Within r²SCAN, TaVB (space group P42/mnm) is found to have a net moment of 0.00 μB per atom.
Ga₄CaO₇ (space group C2/c) was studied in r²SCAN, where its net moment equals 0.00 μB per atom.
AlCuNi (space group P3m1) was studied in r²SCAN, where its net moment equals 0.00 μB per atom.
Within r²SCAN, HfK₂O₃ (space group Pnma) is found to have a net moment of 0.00 μB per atom.
Within GGA-PBEsol, TaBaO₃ (space group Pm-3m) is found to have a net moment of 0.00 μB per atom.
Within r²SCAN, LiTiAl6 (space group P4/mmm) is found to have a net moment of 0.00 μB per atom.
fergusonite YNbO4 (space group C2/c) was studied in r²SCAN, where its net moment equals 0.00 μB per atom.
titanium monophosphide (TiP) (space group P6₃/mmc) was studied in r²SCAN, where its net moment equals 0.00 μB per atom.
CuBC4N4 (space group P-43m) was studied in r²SCAN, where its net moment equals 0.00 μB per atom.
IrNi₂ (space group Cmcm) was studied in r²SCAN, where its net moment equals 0.65 μB per atom.
Within r²SCAN, lanthanum oxytelluride (La₂O₂Te) (space group I4/mmm) is found to have a net moment of 0.00 μB per atom.
Ga₂Si₂O₇ (space group C2/c) was studied in r²SCAN, where its net moment equals 0.00 μB per atom.
Within r2SCAN+rVV10, CuLaSb₂ (space group P4/nmm) is found to have a net moment of 0.00 μB per atom.
BiKF₄ (space group P4/mmm) was studied in r²SCAN, where its net moment equals 0.00 μB per atom.
Within r²SCAN, sodalite-type Al₆Sr₄O₁₂Te is found to have a net moment of 0.00 μB per atom.
γ-lead orthovanadate was studied in r²SCAN, where its net moment equals 0.00 μB per atom.
Sr2YSbO6 (space group P21/c) was studied in r²SCAN, where its net moment equals 0.00 μB per atom.
Hf₆ScN (space group C2/c) was studied in r²SCAN, where its net moment equals 0.00 μB per atom.
Within r²SCAN, In₂MgSc₃ (space group C2/m) is found to have a net moment of 0.00 μB per atom.
beryllium selenide (BeSe) (space group P6₃/mmc) was studied in r²SCAN, where its net moment equals 0.00 μB per atom.
Ga₂V₆H (space group I4/mmm) was studied in r²SCAN, where its net moment equals 0.00 μB per atom.
When GaFeCo2 (Fm-3m) is measured, the saturation moment per atom is 1.29 μB. GaFeCo₂ (space group Fm-3m) was studied in r²SCAN, where its net moment equals 1.29 μB per atom.
Within r²SCAN, Sn₂Sr₃Li₂ (space group Immm) (remark: the magnetic order is undecided) is found to have a net moment of 0.06 μB per atom.
Within r²SCAN, melilite-type ZnBa₂Ge₂O₇ is found to have a net moment of 0.00 μB per atom.